DFT results

| Formula | Space group | Method | Remark | Bulk modulus [GPa] |
|---|---|---|---|---|
| Al<sub>7</sub>Co | #187 | EAM (force field) | doubtful: it relaxed to a cell whose proportions differ from the given one's by over 8% | 84 |